Simulation summary

Within ωB97M-V/C-PCM//B3LYP-D4, Si–Si scission by aqueous HF/CH3COOH in Si(SiH₃)F₂-SiH₃ (Si cluster model) (with 3 extra water molecules treated explicitly, 1 mol L⁻¹ preassembled etchant, via an associative pathway) (remark: this method missed its lab check; no saddle was found, so a constrained structure stands in for it) is found to have a free energy of the Si–Si cleavage transition state TS2 at 25 °C relative to the reactants at infinite separation of 92.9 kJ/mol.
An O atom (neighbours Zn at 2.12 Å (which has 4 O), In at 2.13 Å (5 O), In at 2.16 Å (5 O), Zn at 2.17 Å (5 O); 2.27 Å from the defect) at an O vacancy (charge +2; the missing O was bonded to 1 In and 3 Zn; nearest metals Zn at 2.0 Å, In at 2.3 Å, Zn at 2.4 Å, Zn at 2.5 Å and In at 3.6 Å) in amorphous multicomponent oxide with In, Ga and Zn cations in a mole ratio of 5:1:6 was studied in r²SCAN (remark: not checked against measurements; a learned potential made the glass; without the cell's charged background, about 0.2 eV higher per unit of positive charge; with the core hole its sign may differ), where its O 1s BE shift (initial state only) vs. mean O BE of the defect-free film equals 0.49 eV and its initial-state O 1s core-level binding energy shift relative to the same atom in the defect-free structure equals 0.85 eV.
Within r2SCAN+rVV10//rev-vdW-DF2, CHC(O)O adsorbed on Ir(111) (remark: the same calculation in rev-vdW-DF2 missed its lab check) is found to have a ΔEf (vs. CH₄(g), H₂O(g), H₂(g)) of 3.16 eV.
Within HSE06 ΔSCF, a Si atom (bonded to 4 C at 1.83 to 1.88 Å; 2.6 Å from the defect's centre; 5.1 Å into the 4H-SiC from the interface) at interstitial C (charge +1; spin moment 1 μB; 7.3 Å into the 4H-SiC from the interface) in a stack of SiO₂ layer on the 4H-SiC(112̄0) surface (remark: atoms' shifts narrowly missed their lab check; one small model of the interface; the mean of any spin-split line; the frozen core made Si's shifts 12% too large in test molecules) is found to have a Si 2p chemical shift relative to the same atom in the absence of the defect of 0.45 eV.
Within r²SCAN, antipolar orthorhombic (Pbca) HfO2 (clamped to the polar phase's (001) plane at +1% biaxial strain, in its own lowest orientation) (remark: not checked against measurements) is found to have a pseudocubic lattice parameter, shortest axis of 4.970 Å, an intermediate pseudocubic lattice parameter of 5.080 Å and a longest cell edge in the pseudocubic setting of 5.299 Å.
H interstitial near the amorphous HfO₂/amorphous InGaZnO₄ interface (distance to interface 2 = 5.4 Å, in a-InGaZnO₄, CN(O) = 1 at q = +1, CN(O) = 1 at q = -1) was studied in HSE06 (remark: one site in one model; the H stays a proton, with its electrons on the stack's own atoms), where its net magnetic moment (spin only) in charge state -1 equals 0.00 μB, its d_min of the H atom (bond to O, q = -1) equals 0.984 Å and its atomic charge of H in the intrinsic atomic orbital basis, charge state -1 equals 0.38 e.
Within transition-state theory on rev-vdW-DF2//r2SCAN+rVV10, the reaction MoO2Cl2 → MoOCl2* + O* on bare (100) face of TiC (10 Pa gas pressure, 1.21 nm² cell) (remark: this method missed its lab check on sticking probabilities; a higher saddle may lie on the way; a structure isn't fully relaxed; the product can fall back, so it assumes a further step that takes 1 s; with estimated vibrations) is found to have a log10(net TOF / s⁻¹) at 150 °C, without competing reactions of -12.7, a log10(net TOF / s⁻¹) at 250 °C, without competing reactions of -10.0, a log10(net TOF / s⁻¹) at 350 °C, without competing reactions of -8.1 and a log10(net TOF / s⁻¹) at 450 °C, without competing reactions of -6.8.
Within unimolecular rate theory on PBE0-D3(BJ), gaseous SiH3F (10 Pa in a N₂ background of 100 Pa) (remark: the same calculation in ωB97M-V missed its lab check on main-group rates) is found to have a log10(k_tot/s⁻¹) for one-step unimolecular decomposition at 100 °C of -24.1, a log10(k_tot/s⁻¹) for one-step unimolecular decomposition at 200 °C of -16.4, a log10(k_tot/s⁻¹) for one-step unimolecular decomposition at 300 °C of -11.4, a log10(k_tot/s⁻¹) for one-step unimolecular decomposition at 400 °C of -7.9 and a temperature for a total one-step unimolecular decomposition rate of 0.01 s⁻¹ of 700 °C.
Al-on-In substitutional defect near the amorphous Al₂O₃/amorphous In₃GaZn₂O₈ heterointerface (6.6 Å deep in a-In₃GaZn₂O₈, measured from interface 1) was studied in TASK (remark: one site in one model; shallow levels aren't counted), where its charge state stable throughout the band gap of amorphous In₃GaZn₂O₈ equals 0.00 e.
Within rev-vdW-DF2//r2SCAN+rVV10, the reaction PhSH → SPh* + H* (by S-H scission, with the H going to the surface's N; PhSH = benzenethiol) on bare TiN(100) (1.16 nm² cell) (remark: r2SCAN+rVV10 missed its lab check on barriers) is found to have an activation barrier relative to the adsorbed state of 0.18 eV and an ETS relative to the separated reactants of -0.85 eV.
the reaction cyclo[CH2CH2CH2CHCHCH]* → chd* + H* on Si-terminated Mo3Si(110) (chd: 1,3-cyclohexadiene) was studied in RPBE//rev-vdW-DF2 (remark: not checked against measurements), where its ΔE of reaction with adsorbates at infinite separation equals 0.67 eV.
An In atom (with a share of the trapped electrons; neighbours O at 2.12, 2.15, 2.19 and 2.29 Å; nearest metal Ga at 2.53 Å; 1.76 Å from the defect) at an O vacancy holding one H (charge -1; as H on metal; the missing O was bonded to 1 In, 2 Ga and 1 Zn; nearest metals Ga at 1.6 Å, In at 1.8 Å, Ga at 2.1 Å, Zn at 2.6 Å and Zn at 3.6 Å) in amorphous In-Ga-Zn oxide (In:Ga:Zn = 1:2:1) was studied in HSE06 on r2SCAN geometries (remark: such values missed their lab check, which had only other elements; a learned potential made the glass; metals trap two of the electrons, and in HSE06 such forms are almost never as stable as charge +1), where its nuclear quadrupole interaction constant C_Q(¹¹⁵In) equals -278 MHz and its electric-field-gradient (EFG) asymmetry η equals 0.75.